DFT results

When the (010) surface of B33 ZrNi (Cmcm) (9.9 Å film) is calculated with SevenNet-0 (machine-learned potential), the surface formation energy is 1.52 J/m2. We ran PBE+D3 on the (11-20) surface of CsICl2 (R-3m) (15.0 Å film) (remark: doubtful: it includes the strain energy of another functional's geometry) and found that its surface formation energy is 0.15 J/m2. We ran SevenNet-l3i5 (machine-learned potential) on the (11-20) surface plane of rhombohedral La₂ScAlO₆ (R-3) (t_film = 5.6 Å) and found that its surface formation energy is 0.92 J/m2. We ran PET-OMat-S (machine-learned potential) on the (001) surface of B20 CoSi (P213) (11.1 Å film) and found that its surface formation energy is 1.88 J/m2. When the (0001) surface plane of trigonal LiAg₂ (P-3m1) (t_film = 20.5 Å) is calculated with PET-OMAD-S (machine-learned potential), the surface formation energy is 0.73 J/m2. When the (010) surface plane of MnP-type CrP (t_film = 9.1 Å) is calculated with GGA-PBEsol (remark: doubtful), the surface formation energy is 2.45 J/m2. We ran LDA on the (100) surface of PdPt (P4/nmm) (6.9 Å film) and found that its surface formation energy is 2.33 J/m2. When the (110) surface plane of cubic CdS (F-43m) (t_film = 6.2 Å) is calculated with GGA-PBEsol, the surface formation energy is 0.46 J/m2. We ran r²SCAN on the (010) surface of Ba2BiTaO6 (C2/m) (9.1 Å film) and found that its surface formation energy is 0.92 J/m2. When the (001) surface plane of clinoenstatite-type MgGeO₃ (t_film = 10.3 Å) is calculated with PBE+D3(BJ) (remark: doubtful: it includes the strain energy of another functional's geometry), the surface formation energy is 1.46 J/m2. We ran LDA on the (110) surface plane of L10 NiCu (t_film = 3.4 Å) and found that its surface formation energy is 2.49 J/m2. When the (10-10) surface of hcp Ru (P63/mmc) (11.6 Å film) is calculated with PW91 (remark: doubtful: it includes the strain energy of another functional's geometry), the surface formation energy is 3.07 J/m2.